compound & symmetry & functional & Ta–neighbour distance averaged over the 14 closest atoms [angstrom] & Nb–neighbour distance averaged over the 14 closest atoms [angstrom] \\
\hline
intermetallic TaNb$_{3}$Pt & #8 & r2SCAN meta-GGA & 3.015 & 3.016 \\